Calculated properties

Compound; Functional; Remark; Result
amorphous Al82Ti13Ta5 oxide; r2SCAN+rVV10; "a learned potential made the glass; this method failed its lab check; its conductivities tend to be low"; "Allen-Feldman thermal conductivity (100 K) 0.502 W/(m K); Allen-Feldman thermal conductivity (150 K) 0.808 W/(m K); Allen-Feldman thermal conductivity (200 K) 1.05 W/(m K); Allen-Feldman thermal conductivity (250 K) 1.23 W/(m K); Allen-Feldman thermal conductivity (400 K) 1.53 W/(m K); Allen-Feldman thermal conductivity (500 K) 1.63 W/(m K)"
amorphous TiO2-Al2O3-TeO2 (molar ratio 55.6:11.1:33.3); r2SCAN; a learned potential made the glass; static dielectric constant 20.667